Computed values

α-BeO, K_i, under the most favourable growth conditions for the dopant, Δμ_K = 0 eV relative to the elemental phase; r2SCAN with HSE06 band edges (remark: a lower state may be missing; not checked against measurements); formation energy with Fermi level at valence band top (charge +1) 5.98 eV; formation energy with Fermi level at valence band top (charge 0) 13.02 eV; formation energy with Fermi level in mid gap 10.76 eV
excess Sb atom in non-crystalline La2O3, charge state +1, averaged over the lowest-energy site in each cell; r²SCAN (remark: a learned potential made the glass); Bader charge of Sb 0.60 e; net spin moment 0.0 μB
monoclinic HfO2, O_i–Nb_Hf complex, most stable geometry for each charge state; r²SCAN (remark: the supercell may bias an open shell's anisotropy; not checked against measurements); slope of the formation energy with tensile biaxial strain in the (001) plane (charge -2, Fermi level at the valence band top) 43 meV/%; slope of the formation energy with tensile strain under uniaxial stress along [100] (charge -2, Fermi level at the valence band top) -8 meV/%
the gas-phase protolysis WHCp2F + HF → WCp2F2 + H2; ωB97X-D3(BJ); W-F distance (new bond in the first product) 1.98 Å; W-F Mayer bond order (new bond in the first product) 0.84; Hirshfeld charge on the W in the first product 0.43 e; H-H distance (new bond in the second product) 0.76 Å; H-H Mayer bond order (new bond in the second product) 1.00
bare anatase TiO2(101), C atom (in C9H21O3Ti; bonded to H, O and 2 C; C-O 1.45 Å, C-C 1.51 to 1.52 Å; one of 2 alike) of the adsorbed product of the step Ti(OiPr)4 → Ti(OiPr)3* + OiPr*, coverage 0.86 per nm²; r2SCAN on r2SCAN+rVV10 geometries (remark: the product may have lower forms); Bader charge of C (ground state) 0.49 e; Bader charge of C (with the core hole, counting its charge) -0.58 e; adsorbate's gain of Bader electrons with the core hole (which overstates the charge transfer) 0.19
amorphous In-Ga-O with In:Ga = 2:1, In atom (bonded to 6 O; 2.89 Å from the defect) at interstitial H (charge -1; as a hydroxyl; nearest metals Ga at 2.4 Å, In at 2.5 Å, In at 2.7 Å, In at 2.9 Å and In at 3.0 Å); r²SCAN (remark: not checked against measurements; a learned potential made the glass; the structure isn't a minimum in HSE06; it may ionize in a larger cell; metals trap two of the electrons, and in HSE06 such forms are almost never as stable as charge +1; without the cell's charged background, about 0.2 eV higher per unit of positive charge; with the core hole its sign may differ); initial-state In 1s binding-energy shift (relative to its element's mean in the defect-free film) 0.03 eV; initial-state In 1s binding-energy shift (relative to the same atom without the defect) 0.40 eV
amorphous In-Ga-Zn oxide (In:Ga:Zn = 3:1:2), Ga atom (bonded to 4 O; 3.65 Å from the defect) at an O vacancy holding two H (charge 0; as two H on metals; the missing O was bonded to 1 In and 2 Zn; nearest metals Zn at 2.0 Å, In at 2.0 Å, Zn at 2.3 Å, In at 3.2 Å and Ga at 3.5 Å); LAK on r2SCAN geometries (remark: such values missed their lab check; a learned potential made the glass); quadrupole coupling C_Q of ⁷¹Ga 13.4 MHz
clean β2(2×4)-reconstructed InAs(001), reaction Al(CH3)3(g) → Al(CH3)2* + CH3* (dissociative adsorption) at the two atoms of one dimer (bare As and bare As), top-dimer site, 2.96 nm² simulation cell; RPBE//r2SCAN+rVV10 (remark: r2SCAN+rVV10 missed its lab check on barriers); activation barrier (from the adsorbed state) 1.09 eV; transition-state energy (relative to the separated reactants) 1.14 eV; reverse barrier 0.47 eV; overall barrier (largest rise from any state to a later one) 1.14 eV
a shorted capacitor of polar (Pca21) Hf0.5Zr0.5O2 (001) between Mo(110) electrodes, 8 cation planes thick, ordered alloy, bcc Mo strained to fit the film, abrupt single-domain model, polarization counted from cubic fluorite, with Zn in place of all the outermost cations and 1 O removed for each outermost cation at its top interface; PBEsol on r2SCAN+rVV10 geometries (remark: not checked against measurements); difference between the polarities in the two interfaces' mean electron barrier (polarized up minus down) -0.20 eV; energy difference between the polarities (polarized up minus down) -0.70 J/m²
bixbyite In2O3 (Ia-3), Os on In's site, charge +1, spin 1, on the In site with 6 O at a mean 2.18 Å, about Ci symmetry, nucleus: In with 6 O at 2.11 to 2.22 Å, 3.83 Å from the atom with the most spin, mean of 2 alike; PBEsol on HSE06 geometries (remark: rough, as it's sensitive to the k-mesh; the isotropic part lacks core polarization); isotropic ¹¹⁵In hyperfine coupling a 30.6 MHz; axial ¹¹⁵In hyperfine coupling b (A∥ = a + 2b) 1.61 MHz
amorphous InGaZnO4 cooled from the melt at 3 K/ps, O atom (bonded to 2 In and 1 Ga; 3.47 Å from the defect) at interstitial H (charge +1; as a hydroxyl; nearest metals Ga at 2.4 Å, Zn at 2.5 Å, In at 2.9 Å, Zn at 3.0 Å and Ga at 3.3 Å); LAK on r2SCAN geometries (remark: such values missed their lab check; a learned potential made the glass); quadrupole coupling C_Q of ¹⁷O 3.57 MHz
pristine In0.5Ga0.5As(110), etch step CHF3(g) → CHF2 (on 1 As) + F (on 1 Ga) (CHF3 breaking its C-F bond), 1.46 nm² surface cell; rev-vdW-DF2//r2SCAN+rVV10 (remark: not checked against measurements; the alloy is an ordered stand-in); activation barrier (from the adsorbed state) 1.15 eV; transition-state energy (relative to the separated reactants) 0.92 eV; reverse barrier 1.58 eV; overall barrier (largest rise from any state to a later one) 1.15 eV
amorphous In-Ga-Zn-O (In:Ga:Zn = 1:1:4), O atom (bonded to 1 In and 3 Zn at 1.94 to 2.16 Å), melt-quench model no. 5, without defects; LAK on r2SCAN geometries (remark: such values missed their lab check; a learned potential made the glass); quadrupole coupling C_Q of ¹⁷O 1.33 MHz
clean Cu2O(111) surface, Si atom (in H8NSi3; bonded to 2 H and N, and to O of the surface) of reacted trisilylamine (split into H8NSi3 (on Cu and O) and H (on Cu)), adsorbate coverage of 0.81 per nm²; PBEsol ΔSCF on r2SCAN+rVV10 geometries (remark: its lab check passed, but had no case like this; another termination may be more stable; the surface is metastable, as it has a lower form; other products may be lower); core-level Si 2p3/2 binding energy (from the vacuum level of the adsorbate-free surface, calibrated to one measured line) 106.63 eV
WC (No. 187), B_i, ground-state site, B–C coordination number 3, boron uptake from B2H6 with H2 evolution; r2SCAN+rVV10 on rescaled r2SCAN geometries (remark: not checked against measurements); solution energy (without zero-point energy) 0.84 eV; solution energy (with zero-point energy from r2SCAN) 0.53 eV
bare monoclinic ZrO2(001), ordered monolayer of the alcohol C4H10O (R-OH → RO* + H*, R = butyl, H* on a surface anion), 3.73 molecules per nm², 1 per cell; rev-vdW-DF2 (remark: this kind of calculation missed its lab check); monolayer thickness (from the uncoated surface's top atom to the molecules', not counting H) 3.6 Å
W2C (P-31m), Hf migration by the vacancy mechanism, on W's site, paired with a vacancy of W; PBEsol on r2SCAN geometries (remark: not checked against measurements); solute-vacancy binding energy (positive if they attract) 0.08 eV
α-Ga2O3:Al (R-3c) with Al_Ga on 6.25% of Ga sites, 2.6×10²¹ cm⁻³, neutral dopants arranged periodically, fixed undoped r2SCAN cell, without spin-orbit interaction; LAK on r2SCAN geometries (remark: not checked against measurements); band velocity relative to the undoped band's (corrected for the array's band folding, conduction band, at the level that one electron per dopant would reach) 0.99; spectral weight kept by the unfolded band (conduction band, at the level that one electron per dopant would reach) 98 %; share of the band on Al (conduction band, at the level that one electron per dopant would reach) 0.8 %; share of the band on the replaced atom before doping (conduction band, at the level that one electron per dopant would reach) 3.3 %
amorphous In-Ga-Zn-O (In:Ga:Zn = 1:3:6), O atom (bonded to 1 In, 1 Ga and 1 Zn; 2.54 Å from the defect) at interstitial H (charge -1; as a hydroxyl; nearest metals Zn at 2.3 Å, Zn at 2.5 Å, Ga at 2.6 Å, Ga at 2.6 Å and Zn at 2.7 Å); r²SCAN (remark: such values missed their lab check; a learned potential made the glass; it may ionize in a larger cell; metals trap two of the electrons, and in HSE06 such forms are almost never as stable as charge +1); quadrupole coupling C_Q of ¹⁷O 3.84 MHz; field-gradient asymmetry η 0.43
SiC (P63mc), wurtzite structure, in tension along [2-1-10], other stresses relaxed; r²SCAN; true tensile stress (at 15% tensile strain) 51.0 GPa; true tensile stress (at 17.5% tensile strain) 55.1 GPa; true tensile stress (at 20% tensile strain) 58.2 GPa; true tensile stress (at 22.5% tensile strain) 60.4 GPa; true tensile stress (at 25% tensile strain) 61.8 GPa; true tensile stress (at 27.5% tensile strain) 62.3 GPa
Mo3Si (No. 223), vacancy-assisted Ir migration, substitutional on the Mo site, paired with V_Mo; PBEsol on r2SCAN geometries (remark: the same calculation in r2SCAN missed its lab check; an upper bound); activation energy of diffusion at a fixed vacancy concentration 2.15 eV
reaction AlH(CH3)2* → AlH(CH3)* + CH3* on Al-terminated γ-TiAl(110) precovered with 7.3 Br per nm², surface cell area 1.37 nm²; RPBE//rev-vdW-DF2 (remark: this method puts whole depositions too far uphill; the surface itself rearranges; the layer rearranges into a lower form than its reference; an adsorbed state may be short-lived; the layer has a lower arrangement that the search missed; may include a further rebuilding of the surface); reaction energy (each species adsorbed separately) -0.01 eV
Ru (No. 194), cleavage fracture on a (0001) plane decorated with Al_Ru substitutional defects, 1 Al per 2 primitive in-plane unit cells (planar density 7.9 × 10¹⁴ cm⁻²), electrically neutral cell, fracture plane between layers initially 2.13 Å apart; r²SCAN (remark: r2SCAN probably overstates the clean faces' magnetism); largest atomic magnetic moment (rigidly separated, far apart) 0.53 μB
ZnO:Ta (P6₃mc) with [Ta] = 5.9×10²⁰ cm⁻³ (1.39% of Zn sites), neutral dopant in a 3m configuration, repeated periodically, cell clamped at the dopant-free r2SCAN lattice, SO coupling ignored; TASK on r2SCAN geometries (remark: not checked against measurements; another form is close in energy, and other methods may prefer it); band velocity relative to the undoped band's (corrected for the array's band folding, at the Fermi surface) 0.90; spectral weight kept by the unfolded band (at the Fermi surface) 80 %; share of the band on Ta (at the Fermi surface) 0.9 %; share of the band on the replaced atom before doping (at the Fermi surface) 0.7 %
5-atom Fe cluster on the Mo(110) surface, lowest-energy isomer identified, without surface reaction; RPBE (remark: the same calculation in r2SCAN+rVV10 missed its lab check); binding energy per atom against isolated adatoms (positive if bound) 0.26 eV; energy to detach one atom as an isolated adatom 0.27 eV; energy per atom relative to the bulk metal 0.24 eV; binding energy per atom against free atoms (positive if bound) 4.03 eV; energy to split into adsorbed clusters of 3 and 2 atoms 0.50 eV
diamond(111), with one H on each top C atom, after replacing 18.3 H per nm² by Cl, 0.88 nm² surface cell; r2SCAN+rVV10 (remark: a rebuilt layer, which a real surface needn't reach); mean Bader charge before the modification (lifted surface C bonded to 1 Cl of the added atoms) 0.02 e; mean Bader charge after the modification (lifted surface C bonded to 1 Cl of the added atoms) 0.15 e; mean length of the intact back bonds to C before the modification (lifted surface C bonded to 1 Cl of the added atoms) 1.532 Å; mean length of the intact back bonds to C after the modification (lifted surface C bonded to 1 Cl of the added atoms) 1.533 Å
hydrogenated amorphous silicon carbonitride (SiCN:H) with 21% H (modelled as Si46N32C26H28), reaction Si-N + H2 → Si-H + H-N of one molecule with one Si-N bond, at one 1.79 Å bond picked as typical, with the attacked Si bonded to 4 N, and the leaving N to 3 Si at angles of 115° and 124° to the bond, in the product; r2SCAN+rVV10 (remark: the glass is a bond-switching model); Bader charge of the attacked Si 2.95 e; Bader charge of the leaving N -1.94 e; Bader charge of the molecule's attacking H -0.68 e; Bader charge of the transferred H 0.40 e
AlRh (No. 221), Sc_Al; PBEsol on r2SCAN geometries (remark: not checked against measurements); solution energy (against bulk Sc and bulk Al) 0.08 eV
Zn in place of one Al atom in the top plane of the Al-terminated NiAl(100) surface; r2SCAN+rVV10 on rescaled rev-vdW-DF2 geometries (remark: the same calculation in rev-vdW-DF2 missed its lab check on pure metals; the clean slab may be magnetic); substitution energy (Zn taken from solid Zn, Al returned to solid Al) 0.10 eV
the reaction CH3CH2OH* → CH2CH2OH* + H* on Rh(111) precovered with 1.9 (Cp) per nm², 1.57 nm² cell; harmonic transition-state theory on RPBE//rev-vdW-DF2; log10 of the backward rate constant in s⁻¹ (300 °C, per site at unit coverages) 7.8
acetic acid adsorbed on Si(111), with one OH on each top Si atom, coverage 0.87 per nm², intact; HSE06-D3//r2SCAN+rVV10 (remark: not checked against measurements; an idealized termination); adsorption energy (negative if bound) -0.76 eV
Li and Ta co-doped wurtzite GaN (12.5% and 12.5% of cation sites, respectively), no applied stress, one SQS realization with cell contents Ga36Li6Ta6N48; r2SCAN+rVV10; mean Bader charge of N -1.67 e